Computed values

Within HSE06, a (11-20) film of In4P3As (about 10 Å thick ({110} on the underlying cubic axes)) is found to have an ionization energy of 5.51 eV.
Within r²SCAN+D3(BJ), a freestanding sheet of Mg₂SeI₂ (No. 164) (1L nanosheet) is found to have an ionization energy of 6.44 eV.